1. tetragonal Ni$_4$TiP$_2$ (#136), (0 0 1) facet, 7.0 Å thick: SOGGA density of states within about 0.2 eV of the Fermi level 0.869 states/eV per atom